{"compound": "AcAgMo2O8", "space_group": "No. 164", "method": "r²SCAN", "magnitude of e²qQ/h at the Mo site [MHz]": 0.712, "max. NQR freq. (Mo) [MHz]": 0.214}